Formula  Space group  System  Functional  Remark  Result
Y6C3Se2  C2/m  neutral carbon vacancy (site 2 of 2), 33-atom simulation cell  DFT (r2SCAN)  -  DOS within ~0.4 eV of EF 0.418 states/eV per atom
Zn2HfSnO6  P21/c  -  DFT (r2SCAN)  -  average volume per atom 11.1 Å3/atom
CuNiO2(100) surface  C2/m  slab thickness = 4.8 Å  TASK  -  net magnetization 0.64 Bohr magnetons per atom
TiWCo3Al3  P-4m2  neutral cobalt vacancy (next to 4 Al, 4 Co and 4 W), 32-atom simulation cell  hybrid DFT (HSE06)  -  DOS within ~0.4 eV of EF 0.292 states/eV per atom; spin polarization P close to the Fermi level -19.35 %; total magnetization of the cell 25.27 μB; largest local spin magnetic moment μ_spin 2.129 μB
Y8Co3CuS4  Cm  -  DFT (r2SCAN)  -  average volume per atom 21.0 Å3/atom
Bi3Se4  R-3m  Zr substituting for Bi (site 2 of 2), 1 in 12  optB88-vdW  -  DOS within ~0.4 eV of EF 0.524 states/eV per atom
Au2ZnGa2(0001) surface  P-3m1  slab thickness = 10.5 Å  PET-OMat-S (machine-learned potential)  -  surface energy γ 0.44 J m-2
BaMoO3  R-3m  neutral molybdenum vacancy (site 1 of 2), 30-atom simulation cell  DFT (r2SCAN)  -  average outward movement of the atoms coordinating the defect site 0.035 Å; maximum host-atom displacement 0.332 Å
Na2AgAuTe2  P-6m2  (11-20) surface, 9.3 Å film  hybrid DFT (HSE06)  doubtful: it includes the strain energy of another functional's geometry  surface energy γ 0.26 J m-2
CaAgZn4  F-43m  zirconium incorporated on the calcium sublattice, 1 in every 4 substituted  DFT (r2SCAN)  -  lattice parameter along the a axis 7.381 Å; average of the 16 shortest interatomic distances from the doping site 3.034 Å; volumetric strain based on volume per atom -1.591 %
ZnVF5  C2/c  -  r2SCAN0  -  computed energy of the lowest unoccupied state relative to the highest occupied state 4.958 eV; largest local spin magnetic moment μ_spin 1.884 μB
SbPS4 (antimony thiophosphate)  C2221  (110) face, slab thickness = 5.4 Å  hybrid DFT (HSE06)  -  computed lowest direct bandgap 3.295 eV
TaAl(11-20) surface  P63/mmc  slab thickness = 8.7 Å  hybrid DFT (HSE06)  -  WF 3.63 eV
Ra2PdO3  Immm  neutral oxygen vacancy (next to 1 Pd), 30-atom cell, μi = μi(pure element)  DFT (r2SCAN)  -  defect formation enthalpy ΔHf 3.58 eV
Ta3WCu4Al4  Cm  -  optPBE-vdW  -  DOS within ~0.4 eV of EF 0.426 states/eV per atom
Sc4P3Te  P63/mmc  selenium incorporated on the phosphorus sublattice (site 1 of 2), 1 in every 18 substituted  DFT (r2SCAN)  -  substitutional energy -0.59 eV
Ge7SSe2Te4  Cm  neutral Ge vacancy (site 4 of 7), 42-atom cell, from the pure elements  DFT (r2SCAN)  -  defect formation enthalpy ΔHf 0.12 eV
Cs2AgCl(001) surface  Cmcm  slab thickness = 4.9 Å  DFT (PBEsol)  -  CBM depth below vacuum 1.84 eV
BaCo2Ge2  I4/mmm  zinc incorporated on the cobalt sublattice, 25% Zn doping  DFT (r2SCAN)  -  DOS within ~0.4 eV of EF 0.584 states/eV per atom; spin polarization P close to the Fermi level -10.37 %; total magnetization of the cell 2.82 μB; largest local spin magnetic moment μ_spin 1.325 μB
Hf3ZrTiN5  R3m  boron incorporated on the nitrogen sublattice (site 2 of 5), 1 in every 20 substituted  DFT (r2SCAN)  -  lattice parameter along the a axis 3.188 Å; c-axis length 38.89 Å; average of the 6 shortest interatomic distances from the doping site 2.272 Å; volumetric strain based on volume per atom 0.922 %
NbTe2 (niobium ditelluride)  P-6m2  2D form, 3 monolayers  r2SCAN+D3(BJ)  -  WF 5.24 eV
AgAuS2  C2/m  (010) surface, 5.4 Å film  DFT-LDA  -  DOS within ~0.2 eV of EF 0.800 states/eV per atom
Ti4SnC2P  P-6m2  -  DFT (r2SCAN)  -  DOS within ~0.2 eV of EF 0.323 states/eV per atom
GaAl2As2Sb(010) surface  Imm2  slab thickness = 12.4 Å  PET-OMat-S (machine-learned potential)  -  surface energy γ 0.71 J m-2
Zr4Te3Se  Pm  -  hybrid DFT (HSE06)  doubtful: the cell and its end members may not have kept one structure  mixing energy relative to ZrTe and ZrSe in the Pnma structure 25.95 meV per atom
RbPt2Se3  R-3m  neutral platinum vacancy (4-fold site), 24-atom cell, μi = μi(pure element)  PET-OMat-S (machine-learned potential)  -  defect formation enthalpy ΔHf 1.71 eV
Sn2PtSe6  C2/m  P substituting for Se (next to 1 Pt and 2 Sn), 1 in 18  rVV10  -  DOS within ~0.4 eV of EF 0.252 states/eV per atom
MgC2 (magnesium acetylide)  P42/mnm  (100) face, slab thickness = 15.7 Å  DFT (PBEsol)  -  CBM depth below vacuum 4.40 eV
Mg2Pd3Cu3  Pmmm  -  HSE03  -  DOS within ~0.4 eV of EF 0.196 states/eV per atom
Sr2Pd4Zn5  Fmmm  neutral zinc vacancy (site 2 of 3), 33-atom simulation cell  DFT (r2SCAN)  -  DOS within ~0.4 eV of EF 0.305 states/eV per atom
Ba2SnGeO6  P21  -  DFT (r2SCAN)  -  mean nearest-neighbour (NN) distance of germanium for a coordination number of 4 1.785 Å; mean nearest-neighbour (NN) distance of tin for a coordination number of 4 2.004 Å
Sr3Zn2Sn4  -  (110)-oriented film, with a thickness of about 9 Å, orientation given in the ordered crystal's own axes  mBEEF  -  WF 3.35 eV